Computed values

LAK on r2SCAN geometries run on amorphous InGaZnO4 cooled from the melt at 3 K/ps, In atom (bonded to 5 O; 3.42 Å from the defect) at an O vacancy (charge +2; the missing O was bonded to 1 In, 1 Ga and 1 Zn; nearest metals Zn at 2.2 Å, Ga at 2.5 Å, In at 2.7 Å, Ga at 3.2 Å and In at 3.4 Å) (remark: such values missed their lab check, which had only other elements; a learned potential made the glass) finished: quadrupole coupling C_Q of ¹¹⁵In = -123 MHz